Computed values

formula & symmetry & functional & remark & mixing energy relative to W₂S₃Te and W₂Se₃Te in the Cm structure [meV/atom] \\
\hline
W₄Se₅STe₂ & P1, triclinic & HISS & doubtful: it includes the strain energy of another functional's geometry & 3.355 \\